FeWO4 (P2/c): theory against experiment

Density: measured: 7.5 g/cm³ (ferberite, specific gravity); 7.549 g/cm³ (ferberite, single crystal, calculated from unit cell) | calculated: r2SCAN meta-GGA 6.84 g/cm³; GGA-PBE 6.71 g/cm³